formula & symmetry & theory & electronic density of states near the Fermi level (within about 0.2 eV) [states/eV per atom] \\
\hline
Y2InGa2As5 & I4mm & OFR2 & 0.329 \\